At the HSE06 level, Mn2Ga2Ge (space group #164) (remark: doubtful) shows a formation energy from the elements of 0.02 eV per atom. At the PET-OMAD-S (machine-learned potential) level, La2Ru2GeSi (space group P4mm) (at 6 GPa) (remark: without LO-TO splitting) shows a highest-frequency Γ mode without LO–TO splitting of 360 cm-1. According to r²SCAN, Pd3In (space group #221) has a lowest zone-center optical phonon frequency (negative if imaginary) of 119.1 cm-1. At the r²SCAN level, Sb2SO6 (space group C2/c) (-2.25% biaxial strain in the (010) plane, other dimensions held) shows a static dielectric constant ε_0 of 13.2. According to r²SCAN, Hf4AsC2S (space group #187) (in the unit cell of Hf4AuC2S) has an average DOS within approximately ±0.2 eV of the Fermi level of 0.279 states/eV per atom. According to r²SCAN, V3Zn6Al2Ga (space group #12) (remark: without LO-TO splitting) has a highest-frequency Γ mode without LO–TO splitting of 355 cm-1. At the r²SCAN level, In2Ga4AlP7 (space group #44) (uniaxial strain ε = +1% along [100]) shows an energy difference ΔE with respect to the unstrained lattice of 0.849 meV per atom and a tension-positive uniaxial stress of 1.243 GPa. At the WC level, Y2PtAg (space group Fm-3m) shows a bulk modulus of 99 GPa.